formula, space group, system, method, remark, principal ⁶⁹Ga hyperfine value (smallest in size) [MHz], principal ⁶⁹Ga hyperfine value (middle in size) [MHz], principal ⁶⁹Ga hyperfine value (largest in size) [MHz]
zinc-blende GaAs, F-43m, "Zn on Ga's site next to a vacancy of As, charge +1, spin 1/2, about Cs symmetry, nucleus: Ga with 4 As at 2.45 to 2.47 Å, 4.04 Å from the atom with the most spin", HSE06 hybrid DFT, this charge is never the stable one; the isotropic part lacks core polarization, 57.5, 58.9, 72.1
wurtzite gallium mononitride, P6₃mc, "pair made of substitutional Cd on the Ga site and substitutional Zn on the Ga site, charge 0, spin 1, about C1 symmetry, nucleus: Ga with 4 N at 1.93 to 1.95 Å, 1.93 Å from the atom with the most spin, mean of 2 alike", HSE06 hybrid DFT, the isotropic part lacks core polarization, -43.0, -44.4, -46.1
β-gallium sesquioxide, C2/m, "pair made of substitutional C on the O site and substitutional Si on the Ga site, charge 0, spin 1/2, on the Ga site with 4 O at a mean 1.84 Å and the O site with 3 Ga at a mean 1.87 Å, about C1 symmetry, nucleus: Ga with 1 C at 1.94 Å and 5 O at 1.98 to 2.20 Å, 1.94 Å from the atom with the most spin", HSE06 hybrid DFT, the isotropic part lacks core polarization, -189, -202, -204